Simulation summary

optB88-vdW//r2SCAN+rVV10 gives the reaction Mo(PhEt)2 → C16H19Mo* + H* (by C-H scission; Mo(PhEt)2 = bis(ethylbenzene)molybdenum) at a full inhibitor layer of trimethoxy(propyl)silane (bound by Si(nPr)(OMe)3 → SiC5H13O2* + CH2O* + ½ H2; 2.0 per nm²), less one molecule per cell, on bare Mo(110) (1.54 nm² cell) (remark: not checked against measurements) a reaction energy (from the separated reactants to the adsorbed products) of -2.40 eV.

rev-vdW-DF2 gives cyclo[C(C(CH$_2$)$_2$)CHCHC(CH$_3$)CHCH](ads) + O(ads) → cyclo[C(C(CH$_2$)$_2$)CCHC(CH$_3$)CHCH](ads) + OH(ads) on Ru(10$\bar{1}$5) (remark: not checked against measurements) a reaction energy (each species adsorbed separately) of 0.24 eV.